DFT results

GaAlO$_3$ [Cm], (001)-plane biaxial strain: -0.75% / DFT-PBEsol / strain energy 1.236 meV/atom / average of the two in-plane principal stresses (tension taken as positive) -2.551 GPa
WMoN$_2$ [Imm2], uniaxial strain ∥ [100]: +2% / PET-OMAD-S (machine-learned potential) / strain energy 4.143 meV/atom / applied uniaxial stress (σ > 0 for tension) 6.549 GPa
MgZnO$_2$ [P4/mmm], uniaxial strain ∥ [110]: -2.4% / DFT-PBEsol / strain energy 4.015 meV/atom / applied uniaxial stress (σ > 0 for tension) -5.382 GPa
BaSnS2 [P21/c], +3% biaxial strain in the (010) plane / DFT (LDA) (remark: doubtful) / strain energy 12.73 meV/atom
YRh3C [Pm-3m], +3% uniaxial strain along [111] / r²SCAN+D3(BJ) / strain energy 8.784 meV/atom / applied uniaxial stress (σ > 0 for tension) 6.661 GPa
IrCo$_5$ [C2/m], uniaxial ε_[100] = +1.5%, ε$_⊥$ = 0 / SevenNet-0 (machine-learned potential) / strain energy 2.583 meV/atom / applied uniaxial stress (σ > 0 for tension) 4.728 GPa
MoW3S8 [Imm2], -2% biaxial strain in the (010) plane / PET-MAD-S 1.6+D3(BJ) (machine-learned potential) / strain energy 14.15 meV/atom / average of the two in-plane principal stresses (tension taken as positive) -6.395 GPa
inverse spinel ferrosoferric oxide, uniaxial strain ∥ [111]: +1.2% / CHGNet 0.3.0 (machine-learned potential) (remark: not the ground state) / strain energy -3.654 meV/atom / applied uniaxial stress (σ > 0 for tension) 0.189 GPa